Simulation summary

formula	system	functional	remark	result
MgZnO2 (Pmc21) with 12.5% of the Mg sites occupied by Nb (2.6×10²¹ cm⁻³)	ordered alloy, neutral dopants in a periodic supercell, undoped r2SCAN lattice parameters, without SOC	HSE06 on r²SCAN geometries	not checked against measurements	Fermi energy measured from the bottom of the conduction band in the dopant-free host with as many added electrons and a uniform neutralizing background 1.692 eV
β-N4Si3	pair made of a Ge dopant on a Si site and a Mg dopant on a Si site, charge -1, spin 1/2, about Cs symmetry, nucleus: Ge with 4 N at 1.81 to 1.82 Å, part of the defect, 1.82 Å from the atom with the most spin	PBEsol on HSE06 geometries	-	CQ(⁷³Ge) -10.9 MHz; spin density integrated over the atom's Voronoi cell 0.001 electrons
amorphous In-Ga oxide (In:Ga = 1:2)	O atom (bonded to 3 In and 1 Ga; 3.85 Å from the defect) at an O vacancy (charge 0; the missing O was bonded to 2 In and 1 Ga; nearest metals Ga at 1.4 Å, In at 2.1 Å, In at 2.5 Å, Ga at 2.9 Å and Ga at 3.3 Å)	LAK on r²SCAN geometries	such values missed their lab check; a learned potential made the glass	¹⁷O quadrupole coupling C_Q (eQV_zz/h) 1.46 MHz
cubic SZn	pair made of an Al dopant on a Zn site and H at an interstitial site, charge 0, atom: S with 1 Al at 2.32 Å and 3 Zn at 2.34 to 2.37 Å, 2.3 Å from the defect	r²SCAN	-	QTAIM atomic charge of S in the ground state -1.14 e; defect-induced change in the Bader charge on sulfur -0.20 e